First-principles data

When an O atom (bonded to 2 In and 2 Zn; 2.34 Å from the defect) at interstitial H (charge -1; as H on metal; nearest metals In at 1.8 Å, In at 2.1 Å, Zn at 2.2 Å, Zn at 2.4 Å and Zn at 3.2 Å) in amorphous indium gallium zinc oxide with an atomic ratio of In:Ga:Zn = 1:1:4 is calculated with r2SCAN meta-GGA (remark: not checked against measurements; a learned potential made the glass; usually not the lowest form at this charge; without the cell's charged background, about 0.2 eV higher per unit of positive charge; with the core hole its sign may differ), the initial-state oxygen 1s core-electron binding energy minus its mean value in the film without defects is 0.18 eV and the initial-state O 1s core-level shift (CLS) from the same atom's binding energy in the pristine structure is -0.33 eV.

We ran r2SCAN meta-GGA on Bi on Si's site in HfSiO4 (I41/amd) and found that its unpaired electron count at charge +1 is 0.0, its unpaired electron count at charge 0 is 1, its unpaired electron count at charge -1 is 0.0, its unpaired electron count at charge -2 is 1, its unpaired electron count at charge -3 is 0.0 and its unpaired electron count at charge -4 is 1.

When the gas-phase reaction Hf(CH3O)(MeCp)2(CH3) + SiH3OSiOSiH3 → Hf(Si(CH3)(OSiH3)2)(CH3O)(MeCp)2 (second reactant: a molecular model of a twofold Si, which is a silylene; surface modeled: silica) is calculated with PBE0-D3(BJ)//ωB97X-D3(BJ) (remark: not checked against measurements), the ΔH‡ (298 K, singlet path, vs. separated reactants) is -16.2 kJ/mol.

We ran LAK on r2SCAN geometries on an O atom (bonded to 3 Ga; 3.05 Å from the defect) at an O vacancy holding two H (charge 0; as two H on metals; the missing O was bonded to 2 Ga and 1 Zn; nearest metals Ga at 2.0 Å, Zn at 2.0 Å, Ga at 2.3 Å, Ga at 3.2 Å and Ga at 3.2 Å) in Ga-Zn-O in the amorphous phase (Ga:Zn at. ratio 2:1) (remark: such values missed their lab check; a learned potential made the glass; the sign means little, as η is near 1) and found that its NQCC C_Q for ¹⁷O is -4.39 MHz.

When a single Ge adatom on bare NiAl(110) is calculated with r2SCAN+rVV10, the nearest-neighbor Ni distance at the lowest-energy site is 2.36 Å, the adatom height at the lowest-energy site, relative to the outermost atom of the clean surface is 1.78 Å, the Bader charge at the preferred adsorption site is -0.16 e and the absolute value of the Hirshfeld-projected spin moment on the adatom, most stable site is 0.00 μ_B.

When the surface reaction CH$_3$OH(ads) → CH$_2$OH(ads) + H(ads) on Cp-covered Mo(321) (2.4 Cp nm⁻²) (lateral cell area: 1.67 nm²) is calculated with r2SCAN+rVV10//rev-vdW-DF2 (remark: the same calculation in rev-vdW-DF2 missed its lab check on clean surfaces' barriers; the layer has a lower arrangement that the search missed; the clean surface's cell may differ in width), the transition-state destabilisation relative to the clean surface, both energies referenced to the gas (positive = less stable) is 0.53 eV.

We ran HSE06 hybrid DFT on Zr-site Cr (CrZr) in monoclinic ZrO$_2$ (charge +1, spin 1/2, about C1 symmetry, nucleus: O with 1 Cr at 1.84 Å and 2 Zr at 2.11 to 2.13 Å, 1.84 Å from the atom with the most spin) and found that its ¹⁷O A$_{iso}$ is 4.07 MHz, its ¹⁷O anisotropic hfi parameter (A∥ − a)/2 is -6.03 MHz, its oxygen-17 quadrupole coupling constant (QCC) is -4.01 MHz, its nuclear quadrupole coupling asymmetry η is 0.09, its Voronoi atomic spin population ρ is -0.018 electrons and its s-projected spin magnetization within the atom's PAW sphere is -0.001 electrons.

When an Al atom (bonded to 3 C, and to O of the surface) of intact adsorbed Al2Me6 on hydroxylated α-Al2O3(0001), with 15.3 bridging OH per nm² (coverage 0.73 per nm²) is calculated with PBEsol ΔSCF on r2SCAN+rVV10 geometries (remark: not checked against measurements; partly dissociated, with a bond stretched by over 18%), the core-level Al 2p3/2 binding-energy shift (relative to Al bonded to 4 C in gaseous Al2Me6) is -1.75 eV.

We ran rev-vdW-DF2//r2SCAN+rVV10 on the reaction O-H* + O-Y(MeCp)2* → (O)2Y(MeCp)* + MeCpH (later ligand exchange; following O-H* + Y(MeCp)3 → O-Y(MeCp)2* + MeCpH; the grafted Y is bonded to one O and one OH of the surface) on hydroxylated bixbyite Y$_2$O$_3$ (111) bearing 3.1 bridging OH/nm² (lateral cell size 1.94 nm²) (remark: r2SCAN+rVV10 missed its lab check on barriers) and found that its reverse barrier from the adsorbed products is 0.18 eV.

We ran rev-vdW-DF2 on an ordered monolayer of the carboxylic acid C9H18O2 (R-COOH → RCOO* + ½ H2, R = octyl) on adsorbate-free Rh(111) surface (Γ = 4.6 molecules nm⁻², 2/cell) (remark: not checked against measurements) and found that its grafting energy per molecule from the vapour onto the ungrafted surface (favourable when negative) is -1.44 eV, its reaction energy per unit area relative to the uncoated surface and gas-phase molecules (negative = favorable) is -6.6 eV/nm² and its substrate work function before coating is 5.46 eV.

When the 11 non-hydroxyl O atoms (those within 4 Å of the defect) at interstitial H (charge +1; as a hydroxyl; nearest metals Zn at 2.4 Å, Zn at 2.5 Å, Zn at 2.6 Å, Zn at 2.7 Å and In at 2.7 Å) in In-Zn-O in the amorphous phase (In:Zn at. ratio 1:2) is calculated with r2SCAN meta-GGA (remark: not checked against measurements; a learned potential made the glass; without the cell's charged background, about 0.2 eV higher per unit of positive charge), the initial-state ⟨E$_B$(defect) − E$_B$(no defect)⟩ for the O 1s level of the same atoms is 0.07 eV.

We ran CCSD(T)//ωB97X-D3(BJ) on the gas-phase reaction Sc(CH$_3$O)Br$_2$ + CH$_3$OH → Sc(CH$_3$O)$_2$Br + HBr (remark: the same calculation in ωB97M-V missed its lab check on transition metals' reaction enthalpies) and found that its heat of reaction ΔH at 298 K is 28.3 kJ/mol.